DFT results

HSE predicts that a film, in (010) orientation, of HfIn2 (about 14 Å thick, with aluminum in place of the outermost indium) has a calculated VBM–CBM gap of 0.00 eV.
HISS gives a neutral Pd vacancy (site 2 of 3) in La2Pd4Sb3As (P-4m2) (30-atom cell) a density of states N(E) averaged over approximately EF ± 0.4 eV of 0.302 states/eV per atom.